PBEsol predicts that CuAgB2S2Se2 in C2, #5 has an εs of 10.8.